[DFT (PBEsol)] B₄Co₄Fe₃Ni (Amm2): lattice parameter along the a axis = 6.963 Å, unit-cell parameter b = 4.159 Å, unit cell dimension c = 7.030 Å
[vdW-DF2] Cs2CuAuI6 (I4/mmm): calculated band-gap energy = 1.0 eV
[PBEsol+DMFT] body-centered tetragonal In, niobium substitutional (Nb_In), on 1 of 32 sublattice sites: long-time d-shell moment in the paramagnet (maximum over sites) = 0.359 μ_B, largest instantaneous d-shell magnetic moment = 1.906 μ_B
[HSE06 hybrid DFT] trigonal BaSi2 (P-3m1), neutral H interstitial, 27-atom cell, Ba-rich (remark: doubtful: it includes the strain energy of another functional's geometry): formation energy = 0.0 eV
[optB88-vdW] InPd₂RhSc₄ (R-3m), neutral palladium-on-indium antisite defect (Pd_In), simulation box of 32 atoms: DOS within ~0.4 eV of EF = 0.689 states/eV per atom
[r2SCAN meta-GGA] Ca2AgAu3Ge2S8 (P2): volume = 24 Å3/atom
[r2SCAN+SOC] CuPZr₄ (P4/mcc), boron incorporated on the phosphorus sublattice (B_P), on 1 of 4 sublattice sites: DOS within ~0.4 eV of EF = 0.887 states/eV per atom
[PBEsol+D3(BJ)] As₂Au₃KNa₂ (R-3m) (remark: doubtful: it includes the strain energy of another functional's geometry): E_f = -0.4 eV atom⁻¹
[AM05] CNb₆P₂ (C2/m): DOS within ~0.4 eV of EF = 0.464 states/eV per atom
[r2SCAN meta-GGA] AgC₂N₃ (Pnma), magnesium incorporated on the silver sublattice (Mg_Ag), on 1 of 8 sublattice sites: calculated widest band gap in the vicinity of the Fermi level = 2.000 eV, calculated HOMO-LUMO energy gap ΔEHL = 0.448 eV
[vdW-DF3-opt2] CaPt2GeSi (P4/nmm), (100) surface, 10.6 Å film: DOS within ~0.2 eV of EF = 0.414 states/eV per atom
[SevenNet-l3i5+D3(BJ) (machine-learned potential)] Br₄Cl₂Cs₂LaNa (I4/mmm): E_f = -2.2 eV atom⁻¹
[HSE06 hybrid DFT] Ge4SeTe3 (Cm), neutral Te vacancy (site 1 of 3), 32-atom cell: calculated widest band gap in the vicinity of the Fermi level = 0.516 eV, calculated HOMO-LUMO energy gap ΔEHL = 0.516 eV
[HSE06 hybrid DFT] AgAlCu₅Pt (R3m), lithium incorporated on the silver sublattice (Li_Ag), on 1 of 4 sublattice sites: DOS within ~0.4 eV of EF = 0.273 states/eV per atom
[HISS] Mg2Sc3GaO8 (Cm), neutral Ga-on-Sc antisite (site 1 of 3), 28-atom cell: calculated widest band gap in the vicinity of the Fermi level = 5.308 eV, calculated HOMO-LUMO energy gap ΔEHL = 5.308 eV
[HSE06 hybrid DFT] Ag₂GaInTe₄ (I-42m), lead incorporated on the indium sublattice (Pb_In), on 1 of 4 sublattice sites: calculated HOMO-LUMO energy gap ΔEHL = 0.000 eV